Computed values

- Rb3CeY2O6 in C2/m, #12: r2SCAN+U m_e* 0.64 mₑ
- YTi2Ga4 in I4/mmm, #139: r²SCAN volume-specific absorption cross-section σ_abs/V of a small sphere in H₂O (400–700 nm) 14 μm²/μm³, volume-specific absorption cross-section σ_abs/V of a small sphere in H₂O (700–1350 nm) 5.4 μm²/μm³
- Tl3ICl2 in Immm, #71: r2SCAN+rVV10 splitting of the top two valence bands 0.70 eV
- Y3SiTe2 in Immm, #71: r2SCAN+rVV10 nearest-neighbour bond length d(Y–Si) 2.85 Å, nearest-neighbour bond length d(Y–Te) 3.03 Å
- Gd2HfO5 in Pnma, #62: r²SCAN mean Gd Bader volume 14.7 Å³, mean Hf Bader volume 11.6 Å³, mean O Bader volume 15.3 Å³
- Rh5B2 in C2/c: r²SCAN real dielectric function ε_1(633 nm) -12, absorptive part ε_2 of the complex permittivity for 633 nm light 22
- Hf4AlSnN2 in P-6m2, #187: r²SCAN bare intraband plasma frequency ħω_p 4.51 eV, lowest bare plasma energy over all polarisations 2.98 eV, lowest volume plasmon energy E_p 16.71 eV, solar energy absorption of an opaque layer 43 %, daylight transmittance of a 10 nm film 23 %, width of the hyperbolic region 0.00 eV
- Pt2ZrGa in Fm-3m, #225: r²SCAN volume-specific absorption cross-section σ_abs/V of a small sphere in H₂O (400–700 nm) 20 μm²/μm³, volume-specific absorption cross-section σ_abs/V of a small sphere in H₂O (700–1350 nm) 6.4 μm²/μm³
- TaMnNi2 in P4/mmm, #123: r²SCAN net magnetic moment μ 0.5 μB per atom
- Zr2PdZn16 in R3m, #160: r²SCAN Zr 4d orbital occupancy per atom 3.8, occupied Zr 4d band center relative to the Fermi level -1.83 eV, Pd 4d orbital occupancy per atom 9.5, occupied Pd 4d band center relative to the Fermi level -3.28 eV, Zn 3d orbital occupancy per atom 10, occupied Zn 3d band center relative to the Fermi level -7.83 eV
- ScIrBi in F-43m, #216: r²SCAN mean atomic volume 22 Å^3/atom
- La2NpS5 in Pnma: r²SCAN abs(m_spin) on Np (SOC) 2.77 μ_B
- Mn5Pd6In in P2/m, #10: r²SCAN mean atomic volume 15 Å^3/atom
- C22H20N2O3 in P1, #1: r2SCAN+rVV10 effective hole mass along a direction 13 degrees from the crystallographic b axis 20 mₑ
- KMoOCl4 in P21/c, #14: r2SCAN+U+rVV10 maximum sphere-projected spin moment 0.40 μ_B, stabilization energy of the best altermagnetic state over the best competing magnetic state -0.2 meV per magnetic atom
- Ti6MnAl2 in P-62m, #189: r²SCAN Ti 3d orbital occupancy per atom 2.9, occupied Ti 3d band center relative to the Fermi level -1.26 eV, Mn 3d orbital occupancy per atom 5.8, occupied Mn 3d band center relative to the Fermi level -2.27 eV, Al 3p orbital occupancy per atom 2.6, occupied Al 3p band center relative to the Fermi level -2.25 eV